Calculated properties

Crystal, Symmetry, System, Method, Heat of formation [eV per atom], experiment
Tl3SbO3, #186, -, r2SCAN+rVV10, -1.0, -
LuCuTe2, P2/m, -, r²SCAN, -1.0, -
Pa3Ni3Sb4, #220, NM calculation, r2SCAN+rVV10, -0.7, -
gadolinium trihydride (GdH3), #194, -, r²SCAN, -0.7, -
Ba5Re3O15Cl, #185, -, HSE, -2.4, -
scheelite hafnium germanate, -, -, GGA-PBE, -2.5, -
Pd3Sn7Sb2, #156, NM calculation, r²SCAN, -0.2, -
EuSnF7, #4, -, r²SCAN, -3.3, -
WCoSn, #216, -, r²SCAN, 0.4, -
NiMn2Cl6, #2, -, r2SCAN+U, -1.4, -
Rb2KYBr6, #14, -, r2SCAN+rVV10, -2.1, -
iron(II) oxide (FeO), #87, -, r2SCAN+U, -1.3, FeO (Fm-3m): formation enthalpy -272 kJ/mol